## orthorhombic ordered Ga₀.₂₅Al₀.₇₅P₀.₅As₀.₅ (space group Amm2, orthorhombic)
PET-OMat-S (machine-learned potential) results
atomic volume: 22.2 Å³/atom